DFT results

- single Mo adatom on Ru(0001) with Ni in a quarter of its top layer: RPBE (remark: not checked against measurements; the added element's arrangement is assumed) minimum activation energy for surface diffusion by hopping 0.826 eV
- gas-phase reaction SiHCl3 + HCOOH → SiCl3OCHO + H2: transition-state theory with Eckart tunneling on CCSD(T)//ωB97X-D3(BJ) (remark: the same calculation in ωB97M-V missed its lab check on rates) log₁₀ of the second-order rate constant (cm³ molecule⁻¹ s⁻¹) in the infinite-pressure limit at 100 °C -29.3, log₁₀ of the second-order rate constant (cm³ molecule⁻¹ s⁻¹) in the infinite-pressure limit at 200 °C -26.1, log₁₀ of the second-order rate constant (cm³ molecule⁻¹ s⁻¹) in the infinite-pressure limit at 300 °C -24.1, log₁₀ of the second-order rate constant (cm³ molecule⁻¹ s⁻¹) in the infinite-pressure limit at 400 °C -22.6
- TiN(111) with θ(O) = 1 at the next N sites and θ(H) = 1/3 on top of the O, reaction Mo(cht)(CO)3 → Mo(cht)(CO)2* + CO (Mo(cht)(CO)3 = tricarbonyl(cycloheptatriene)molybdenum), A = 0.93 nm² per cell: optB88-vdW//r2SCAN+rVV10 (remark: r2SCAN+rVV10 missed its lab check on barriers; a higher saddle may lie on the way) activation energy E_a referenced to the adsorbed state 1.59 eV, saddle-point energy relative to the isolated reactants 0.53 eV
- gas-phase reaction InH2(NEt2) → InH3 + EtN=CHMe: ωB97M(2)//PBE0-D3(BJ) (remark: not checked against measurements) reaction enthalpy ΔH_r at T = 298 K 94.0 kJ/mol
- the reaction Mo(HCl)NCl4* → MoNCl4* + HCl* on Mo/N-terminated β-Mo2N(001): r2SCAN+rVV10//rev-vdW-DF2 (remark: the same calculation in rev-vdW-DF2 missed its lab check; only an estimate, as no saddle converged) reaction barrier measured from the adsorbed reactant 0.33 eV
- electron-induced heterolytic cleavage CHClBrI → CClBrI⁺ + H⁻ in the gas phase: B2GP-PLYP-D3(BJ)//ωB97X-D3(BJ) (remark: not checked against measurements) E_th (thermochemical, 0 K) 10.99 eV
- fifth transition state in the aqueous cleavage of the Si-O bond of Si(OSiH3)F2-OSiH3 (a cluster model of SiO2) by H2PO4⁻, 3 further explicit waters, etchant at 1 mol/L, associative path; at this point: Si-O breaks: B3LYP-D4/C-PCM internuclear distance of the scissile Si–O bond to the leaving group 2.525 angstrom, magnitude of the imaginary frequency ν‡ 62 1/cm
- otherwise H-terminated Si(001)-(2×1), reaction Ge2H6(g) → GeH3* + GeH3* (dissociative adsorption; GeH3 goes to the Si atom and GeH3 to the Sn atom) at the two atoms of one dimer (bare Si and bare Sn), A = 2.36 nm² per surface cell: RPBE//r2SCAN+rVV10 (remark: not checked against measurements) energy of adsorption before reaction, with negative values for bound states 0.17 eV, reaction energy ΔE, separated reactants → product -1.34 eV